DFT results

According to PET-MAD-S 1.6 (machine-learned potential), Sn$_3$Ge$_2$Si (Imm2, #44) has a bulk modulus K of 52 GPa.

At the DFT-HSE06 level, BeMg$_3$STe$_3$ (R3m, #160) shows a bulk modulus K of 47 GPa.

At the MACE-MPA-0 (machine-learned potential) level, PbSrS$_2$O$_8$ (P$\bar{3}$m1, #164) shows a bulk modulus K of 43 GPa.

At the DFT-PBEsol level, TaZrBa$_2$O$_6$ (P4/mmm, #123) shows a bulk modulus K of 177 GPa.

At the DFT-PBEsol level, CoNiAgCu (Pmm2) shows a bulk modulus K of 173 GPa.

At the DFT-PBEsol level, Ag$_3$CuGe$_2$Se$_2$Te$_4$ (P1, #1) shows a bulk modulus K of 52 GPa.

According to DFT-PBEsol, HfW5Ga2 (P-4m2) has a bulk modulus K of 242 GPa.

According to DFT (LDA), MgGeN$_2$ (magnesium germanium nitride) (P3m1, #156) has a bulk modulus K of 148 GPa.